compound & symmetry & case & functional & remark & substitution energy [eV] \\
\hline
Ba3La4O9 & R3 & S substituting for O (site 3 of 3), 1 in 18 & HSE06 hybrid DFT & - & 1.54 \\
Ba$_3$ScZr$_2$O$_9$ & #164 & Ca atom occupying a Ba lattice site ($\mathrm{Ca_{Ba}}$) (site 2 of 2), 1-in-6 replacement & r2SCAN+SOC & - & 0.75 \\
NaNb3O8 & Ibam & W substituting for Nb (8-fold site), 1 in 6 & r2SCAN meta-GGA & doubtful & 2.84 \\
Ag$_2$S$_3$ & #43 & Cu atom occupying an Ag lattice site ($\mathrm{Cu_{Ag}}$), 1-in-12 replacement & optB86b-vdW & doubtful: it includes the strain energy of another functional's geometry & -0.45 \\